DFT results

hexagonal Sn2FeNb6 (P-62m) by PET-OMat-S (machine-learned potential) → formation energy per atom -0.08 eV per atom
tetragonal Ni4Y2MgSi3 (P-4m2) by OFR2 (remark: doubtful: it includes the strain energy of another functional's geometry) → formation energy per atom -0.71 eV per atom
orthorhombic NiFe7 (Cmmm) by DFT (r2SCAN) (remark: doubtful: it includes the strain energy of another functional's geometry) → formation energy per atom 0.02 eV per atom
trigonal HgPb5SeTe5 (P3m1) by DFT (PBEsol) → formation energy per atom -0.32 eV per atom
tetragonal CoTiY2Si2 (P-4m2) by PET-OMat-S (machine-learned potential) → formation energy per atom -0.68 eV per atom
hexagonal PbHgLu (P6_3/mmc) by hybrid DFT (HSE06) → formation energy per atom -0.27 eV per atom
Hf2Cu2PbSiAs2 (P-4m2) by AM05 → formation energy per atom -0.34 eV per atom
trigonal Hg2PbSTe2 (P3m1) by hybrid DFT (HSE06) (remark: doubtful: it includes the strain energy of another functional's geometry) → formation energy per atom -0.27 eV per atom
tetragonal CoPd2Hf (P4/mmm) by RPA@PBEsol (remark: doubtful: it includes the strain energy of another functional's geometry) → formation energy per atom -0.58 eV per atom
NaLaTl2I6 (R3) by vdW-DF-C09 (remark: doubtful: it relaxed to a cell whose proportions differ from the given one's by over 8%) → formation energy per atom -1.59 eV per atom
BaNbP2 (R-3m) by r2SCAN+SOC → formation energy per atom -0.94 eV per atom
Pd2NiSi4 (R-3m) by DFT (PBEsol) → formation energy per atom -0.40 eV per atom
orthorhombic Sn2Cu3Ag3 (Pmmm) by TM (remark: doubtful: it includes the strain energy of another functional's geometry) → formation energy per atom 0.02 eV per atom
cubic InPtTi6 (Pm-3) by rev-vdW-DF2 → formation energy per atom -0.40 eV per atom
rhombohedral CuSiF6 (R-3) by WC (remark: doubtful: it includes the strain energy of another functional's geometry) → formation energy per atom -2.47 eV per atom
orthorhombic SnCdAsP (Ama2), C2 atomic arrangement with 58% mixed pairs by hybrid DFT (HSE06) (remark: doubtful: it includes the strain energy of another functional's geometry) → formation energy per atom -0.15 eV per atom
tetragonal TiBaSe3 (I4/mcm) by MS-PBEl (remark: doubtful: it includes the strain energy of another functional's geometry) → formation energy per atom -1.48 eV per atom
monoclinic Mo2ZrHfS4Se4 (C2/m) by r2SCAN+rVV10 (remark: doubtful: it includes the strain energy of another functional's geometry) → formation energy per atom -1.09 eV per atom
triclinic SnCdGe2P3As (P1) by DFT (r2SCAN) → formation energy per atom 0.00 eV per atom
orthorhombic PdMn6Fe (Pmm2) by DFT (r2SCAN) (remark: doubtful: it includes the strain energy of another functional's geometry) → formation energy per atom 0.43 eV per atom
CFN (I4mm) by SevenNet-0+D3(BJ) (machine-learned potential) → formation energy per atom -0.20 eV per atom
WTiTe4 (Cmm2) by r2SCAN+rVV10 → formation energy per atom -0.34 eV per atom
cubic SnCe (Pm-3m) by hybrid DFT (HSE06) → formation energy per atom -1.02 eV per atom
tetragonal Zn4PbSe5 (I-4m2) by DFT (r2SCAN) → formation energy per atom -0.72 eV per atom
tetragonal Sc2CdO4 (P-42m) by TM → formation energy per atom -2.54 eV per atom
Ti3Al4 (I4/mmm) by BEEF-vdW → formation energy per atom -0.21 eV per atom
monoclinic Te2O2SeS (Pm) by DFT (LDA) (remark: doubtful: it includes the strain energy of another functional's geometry) → formation energy per atom -0.62 eV per atom
tetragonal ordered W0.5Mo0.5Co (P4/mmm) by DFT (PBEsol) → formation energy per atom 0.01 eV per atom
chalcopyrite AlAgS2 (I-42d) by MS-PBEl → formation energy per atom -0.75 eV per atom
CaSe2O5 (C2/c) by OFR2 (remark: doubtful: it includes the strain energy of another functional's geometry) → formation energy per atom -1.47 eV per atom
tetragonal NiOsZr6 (I4/mmm) by optPBE-vdW (remark: doubtful: it includes the strain energy of another functional's geometry) → formation energy per atom -0.26 eV per atom
Pd3Se (Cmcm) by vdW-DF2 (remark: doubtful: it includes the strain energy of another functional's geometry) → formation energy per atom 0.15 eV per atom